DFT results

Q: What does GGA-PBE give for a neutral Ag vacancy (next to 9 Ag and 3 Au) in AuAg3 (P-6m2) (36-atom cell)?
A: The density of states within about 0.4 eV of the Fermi level is 0.302 states/eV per atom.

Task: estimate the PBE+D3(BJ) result for the V_{Sn}^{0} defect (next to 3 S and 3 Se) in Sn2S2SeTe (#156) (24-site supercell) (remark: doubtful).
Answer: density of states within about 0.4 eV of the Fermi level 0.294 states/eV per atom

Task: estimate the GGA-PBEsol result for the Fe-Co-Pt-Ni compound FeCo3PtNi3 (#115).
Answer: density of states within about 0.4 eV of the Fermi level 1.105 states/eV per atom, spin polarisation near the Fermi level -54.16 % and largest spin moment on one atom 2.677 μB

Q: What does GGA-PBEsol give for Ti2SiGe (Pmmm)?
A: The density of states within about 0.4 eV of the Fermi level is 0.633 states/eV per atom.

Task: estimate the PBE+D3(BJ) result for the Cl_{Se} defect (site 1 of 6) in NbWSSe3 (#6) (8.33% Cl-doped) (remark: doubtful).
Answer: density of states within about 0.4 eV of the Fermi level 0.382 states/eV per atom

Q: What does r²SCAN give for the Al_{B} defect in LuOs3B2 (lutetium osmium boride) (#191) (1 out of 12)?
A: The density of states within about 0.4 eV of the Fermi level is 0.564 states/eV per atom.

Q: What does LAK give for the Ba-Al compound Ba5Al9 (#166)?
A: The density of states within about 0.4 eV of the Fermi level is 0.411 states/eV per atom.

Q: What does vdW-DF-C09 give for a neutral S interstitial in PtSSe (P-3m1) (24-atom cell)?
A: The density of states within about 0.4 eV of the Fermi level is 0.183 states/eV per atom.

Q: What does GGA-PBE give for the B_{i}^{0} defect in HfNbCN (#160) (28-site supercell)?
A: The density of states within about 0.4 eV of the Fermi level is 0.317 states/eV per atom.

Q: What does r²SCAN give for WC-type ZrTe?
A: The density of states within about 0.4 eV of the Fermi level is 0.231 states/eV per atom.

Q: What does r²SCAN give for the Nb_{W} defect (next to 4 Mo and 4 W) in Ta-W-Mo compound Ta2W3Mo2 (#42) (16.7% Nb-doped)?
A: The density of states within about 0.4 eV of the Fermi level is 0.533 states/eV per atom.

Q: What does optB86b-vdW give for the Pt-Au compound PtAu (#187)?
A: The density of states within about 0.4 eV of the Fermi level is 0.583 states/eV per atom.

Task: estimate the GGA-PBE result for the Cu_{Ru} defect (site 2 of 2) in Nb-Ru compound NbRu3 (#123) (16.7% Cu-doped, under -1.6% (001) epitaxial strain).
Answer: density of states within about 0.4 eV of the Fermi level 0.977 states/eV per atom

Q: What does GGA-PBE give for WCo2Ni2Si7 (tungsten cobalt nickel silicide) (#160)?
A: The density of states within about 0.4 eV of the Fermi level is 0.328 states/eV per atom.

Task: estimate the PW91 result for face-centered cubic La.
Answer: density of states within about 0.4 eV of the Fermi level 1.618 states/eV per atom

Task: estimate the DFT-LDA result for the Hf_{Ca} defect in CaGaN (calcium gallium nitride) (#129) (1 out of 8) (remark: doubtful).
Answer: density of states within about 0.4 eV of the Fermi level 0.114 states/eV per atom

Q: What does GGA-PBE give for the As_{S} defect (next to 6 Mg) in Cd4Mg2S3Se3 (#164) (1 out of 9) (remark: doubtful)?
A: The density of states within about 0.4 eV of the Fermi level is 0.182 states/eV per atom.

Q: What does GGA-PBE give for the Ta-Mo compound TaMo (#65)?
A: The density of states within about 0.4 eV of the Fermi level is 0.732 states/eV per atom.

Task: estimate the GGA-PBEsol result for the N_{C} defect in HfTaC2 (hafnium tantalum carbide) (#166) (7.14% N-doped).
Answer: density of states within about 0.4 eV of the Fermi level 0.263 states/eV per atom

Q: What does r²SCAN give for HfNbO4 (hafnium niobium oxide) (#59) (remark: doubtful)?
A: The density of states within about 0.4 eV of the Fermi level is 0.508 states/eV per atom.

Task: estimate the r²SCAN result for Cl substituting for N (site 2 of 2) in TaNbN (P31m) (1 in 9).
Answer: density of states within about 0.4 eV of the Fermi level 0.477 states/eV per atom

Task: estimate the DFT-LDA result for the Ge_{Si} defect in orthorhombic PtSi (25% Ge-doped).
Answer: density of states within about 0.4 eV of the Fermi level 0.249 states/eV per atom

Task: estimate the r²SCAN result for the Cl_{S} defect (next to 3 Nb) in NbWS4 (niobium tungsten sulfide) (#187) (25% Cl-doped) (remark: doubtful: the average over energy may be far from the value at the Fermi level itself, and can even change the other way).
Answer: density of states within about 0.4 eV of the Fermi level 0.017 states/eV per atom

Q: What does GGA-PBEsol give for the Pb_{Zr} defect in rock-salt ZrN (#225) (1 out of 16)?
A: The density of states within about 0.4 eV of the Fermi level is 0.308 states/eV per atom.